Calculated properties

crystal  space group  theory  remark  formation energy per atom [eV atom⁻¹]
YCo₂Si₂  I4/mmm, #139  optB88-vdW  doubtful: it includes the strain energy of another functional's geometry  -0.80
Ga₂AlBAs₄  P4̄2m, #111  PET-OMat-S (machine-learned potential)  -  -0.18
Ti₆BSi₂  P6̄2m, #189  DFT (PBEsol)  -  -0.71
Cd₃ZnS₃Se  P3m1, #156  DFT (PBEsol)  -  -0.64
GaAl₂BP₄  R3m, #160  r2SCAN+SOC  -  -0.43
RbAgBr2  R-3m  DFT-LDA  -  -1.19
HfTiSi  I4/mmm, #139  PET-MAD-S 1.6 (machine-learned potential)  -  -0.76
RbKSe  P4₂/mmc, #131  DFT (PBEsol)  -  -1.06
BeZn4Se4Te  Imm2  DFT (PBEsol)  -  -0.60
Hf₂Mo₂CN₃  P4/mmm, #123  DFT-LDA  doubtful: it includes the strain energy of another functional's geometry  -1.22
SrCu2S2  P-3m1  DFT (PBEsol)  -  -0.98
Tl3SbSe3  R3m  DFT (PBEsol)  -  -0.30
ZnAu₂Sn  Fm3̄m, #225  HSE06 hybrid DFT  -  0.01
KRb₃Sr₄BiAs₃  I4mm, #107  rev-vdW-DF2  doubtful: it includes the strain energy of another functional's geometry  -0.78
Ga₅N₂As₃  Imm2, #44  r2SCAN meta-GGA  -  -0.29
AuCu₅  P6̄2m, #189  AM05  -  -0.01
ordered Mg₀.₂₅Zn₀.₇₅S  P4̄m2, #115  r2SCAN meta-GGA  -  -1.16
Y₆Ge₂TeSe₃  C2, #5  SevenNet-l3i5 (machine-learned potential)  -  -1.52
Sc₄Hf₂AlInC₂  I4/mmm, #139  rSCAN  doubtful: it includes the strain energy of another functional's geometry  -0.74
LaInCu2O4  P-3m1  HSE06 hybrid DFT  -  -1.77
KNaLiVSe₄  I4̄, #82  r2SCAN+D3(BJ)  -  -1.12
SbS₂  C2/m, #12  PET-MAD-S 1.6+D3(BJ) (machine-learned potential)  -  -0.33
KNaSe₆At₂  R3, #146  r2SCAN+D3(BJ)-ATM+SOC  doubtful: it includes the strain energy of another functional's geometry  -0.23
Cs₃AgBr₂  I4/mmm, #139  HSE06 hybrid DFT  -  -1.26